adsorption structure of O2 on dehydrated a-SiO2 bearing 1.4 free OH nm⁻² and strained, surface-exposed silicon atoms, molecular adsorption, coverage 0.69 nm⁻²
functional: ωB97M-V//r²SCAN+rVV10
remark: the same calculation in r2SCAN+rVV10 missed its lab check; one small patch, and a learned potential made the glass; the surface is metastable, as it has a lower form
E_ads (negative for stable adsorption): -0.21 eV

NH3 adsorption on Si(100)-2×1 with a single Cl on each atom of every dimer, molecular adsorption, coverage 0.85 nm⁻²
functional: r²SCAN+rVV10
remark: not checked against measurements
E_ads (negative for stable adsorption): -0.25 eV